Simulation summary

## Pt4GeSi3 (Pm), -0.5% uniaxial strain along [010]
DFT-PBEsol results
volume: 15.2 Å³/atom